Computed values

r²SCAN+rVV10 gives Ta incorporated on the Al sublattice (TaAl) in aluminum antimonide (AlSb) (remark: the spin is unsure) a local magnetic moment on the Ta atom in charge state 0, within its PAW sphere of 1.24 μB, a local magnetic moment on the Ta atom in charge state -1, within its PAW sphere of 1.51 μB and a local magnetic moment on the Ta atom in charge state -2, within its PAW sphere of 1.02 μB.